Computed values

When As_P in ScNa2CPO7 [P21/m] (1 in 4) is calculated with GGA-PBE, the lattice constant a is 5.420 Å, the cell length b is 6.796 Å, the c-axis lattice parameter is 9.183 Å, the average of the 4 shortest interatomic distances from the doping site is 1.724 Å and the atomic volume change ΔΩ/Ω0 is 1.773 %.

When YSc3InN5 [I4mm] is calculated with LDA (remark: doubtful: the gap is so narrow that the bands may be crossed or inverted), the theoretical minimum direct energy gap is 0.053 eV.

When Br substituting for Cl in Sr2CrO4Cl [Pbcm] (1 in 4) is calculated with GGA-PBEsol, the substitution energy E_sub is 0.40 eV.

When the (110) facet of AlAgRuTi [F-43m] (8.9 Å film) is calculated with GGA-PBEsol, the near-Fermi-level density of states (DOS, window half-width ≈ 0.2 eV) is 0.845 states/eV per atom.

We ran r²SCAN on Ni substituting for Ru in Ru [Fm-3m] (1 in 27) and found that its near-Fermi-level density of states (DOS, window half-width ≈ 0.4 eV) is 0.995 states/eV per atom.

We ran GGA-PBEsol on L10 PtPd [P4/mmm] and found that its mass density is 17.00 g cm⁻³, its nearest-neighbor distance averaged over all atoms is 2.749 Å, its average nearest-neighbor distance around Pd (CN = 12) is 2.751 Å and its average nearest-neighbor distance around Pt (CN = 12) is 2.751 Å.

We ran GGA-PBE on the (110) facet of beta-Co (8.6 Å film) and found that its near-Fermi-level density of states (DOS, window half-width ≈ 0.2 eV) is 1.093 states/eV per atom, its spin polarisation near the Fermi level is -72.09 % and its maximum site-projected spin moment is 1.859 μ_B.

When the (10-10) facet of wurtzite AlSb [P63mc] (15.0 Å film) is calculated with GGA-PBEsol, the surface energy per unit area is 0.55 J m-2.